Simulation summary

When ZnVAlO4 (Imma) is calculated with r2SCAN meta-GGA, the formation enthalpy is -2.62 eV/atom.